Simulation summary

Compound  Case  Theory  Remark  ¹⁷O quadrupolar coupling constant C_Q [MHz]
InGaZnO4 (amorphous, low density, 5.53 g/cm³)  O atom (bonded to 2 Ga and 1 Zn; 3.72 Å from the defect) at an O vacancy holding two H (charge +2; as one H on metal and a hydroxyl; the missing O was bonded to 2 In and 1 Zn; nearest metals In at 2.1 Å, In at 2.1 Å, Zn at 2.6 Å, Zn at 3.6 Å and Zn at 3.6 Å)  LAK on r2SCAN geometries  such values missed their lab check; a learned potential made the glass  4.78